Calculated properties

## Ba2RuPtGa6 (space group R-3m)
r²SCAN results
Ru–Ga nearest-neighbor distance: 2.43 Å
Pt–Ga nearest-neighbor distance: 2.54 Å
Ba–Ga nearest-neighbor distance: 3.50 Å